With r2SCAN+rVV10, we obtain for a CdTe(110) (F-43m)/BaO(100) (Fm-3m) junction a separation work of 0.458 J/m2, a smallest cross-interface atomic separation of 2.18 Å and an interface dipole of 2.02 eV.
With r²SCAN, we obtain for GaFeCo2 (Fm-3m, #225) a strain ε of the best symmetry-retaining coincidence lattice with Si(111) of 4.0 %, a smallest commensurate supercell area on Si(111) with at most 2% strain of 167 Å², a misfit strain for the best simple symmetry-preserving match to Si(111) of 4.0 % and a strain ε at the optimal simple lattice match with Si(111) of 4.0 %.
With r2SCAN+rVV10 with HSE06 band edges, we obtain for the TaC(100)/PdSe2 monolayer junction (remark: the sheet didn't stay whole; this method failed a lab check: a barrier's change between two contacts, against spectra) an n-type SBH of 0.778 eV and a p-type SBH of 1.47 eV.
Calculations on an Au(100) (Fm-3m)/Th3P4(100) (I-43d) junction with r2SCAN+rVV10 (remark: this method failed a lab check: work of separation) yield a separation work of 2.19 J/m2.